## Pr2O2S (space group P-3m1)
PBEsol results
V/N: 17 Å³ per atom

## C₁₄H₁₄N₄O₄ (space group P-1), under biaxial strain of +4.5% in the (100) plane, other dimensions fixed
GAM results
remark: doubtful
average electron effective mass: 6.74 m₀

## scandium titanium aluminum oxide ScTi₂AlO₆ (space group R3), with the lattice vectors of ScTi₂VO₆
PBEsol+DMFT results
maximum dynamically screened moment of a d shell in the paramagnetic state: 0.918 μB
largest unscreened (instantaneous) d-shell local moment: 1.327 μB

## Sc2Ni2Zn (space group Immm), -0.75% biaxial strain in the (010) plane
PET-OMAD-S (machine-learned potential) results
E_strain: 0.916 meV/atom
average in-plane stress (tensile positive): -1.281 GPa

## ordered TaW₀.₅Mo₂.₅ (space group I4/mmm)
WC results
remark: doubtful: it includes the strain energy of another functional's geometry
E_form: -0.1 eV/atom

## Pb2CdSnTe4 (space group Imm2)
MS-B86bl results
remark: doubtful: it includes the strain energy of another functional's geometry
E_form: -0.3 eV/atom

## F5 O2 Pd1 (space group P1), +1.2% uniaxial strain parallel to [001]
r2SCAN+D3(BJ) results
density of electronic states g(E) within roughly 0.2 eV on either side of the Fermi level: 0.691 states/eV per atom
E_strain: 0.181 meV/atom
uniaxial normal stress (compression negative): 0.363 GPa

## DyIrAl₂ intermetallic (space group Cmcm), with the lattice vectors of DyNiAl₂
PBEsol results
mean nearest-neighbour distance: 2.587 Å
average Ir-site bond length (9 nearest neighbors): 2.649 Å

## CsAgZnSe2 (space group Cmme)
r2SCAN+D4 results
E_form: -0.9 eV/atom

## niobium tin vanadium sulfide Nb₂SnVS₈ (space group Pmm2)
r2SCAN+D3(BJ) results
E_form: -0.9 eV/atom

## Cd3 S1 Se2 (space group P3m1), +1.2% uniaxial strain parallel to [0001]
PBEsol results
computed energy band gap: 0.5 eV

## KNaPuCl6 (space group Cm), +1% biaxial strain in the (001) plane
PBEsol results
magnetic moment: 0.4 μ_B/atom